Simulation summary

We ran HSE06 on the Ti_Mg-V_O complex in rock-salt MgO (charge 0, spin 1, about C4v symmetry, nucleus: O with 6 Mg at 2.09 to 2.12 Å, 3.59 Å from the atom with the most spin, mean of 4 alike) and found that its isotropic ¹⁷O hyperfine constant A_iso is -2.49 MHz, its ¹⁷O dipolar hyperfine coupling T (A∥ = a_iso + 2T) is -0.72 MHz, its nuclear quadrupole coupling constant of ¹⁷O is -0.03 MHz, its Voronoi spin population of the atom is 0.007 electrons, its N_s↑ − N_s↓ in the atom's PAW sphere is 0.001 electrons and its spin-up minus spin-down p occupation in the atom's PAW sphere is 0.005 electrons.

When the recoil ejection of WO2 from the surface of pristine W(110) after an uptake of 4.7 O atoms nm⁻² (kick along the outward normal to the group WO2 as a whole with ligands that it shared with its neighbours, which has 10 W-W and 4 O-W bonds to the surface and whose W lies 1.15 Å below the highest atom, 0.85 nm² cell at 0 K) is calculated with r2SCAN+rVV10 on r2SCAN geometries (remark: the same calculation in r2SCAN missed its lab check on differences between elements' cohesive energies), the unrelaxed binding energy of WO₂ (cost of removal as a neutral unit, all atoms fixed) is 17.18 eV.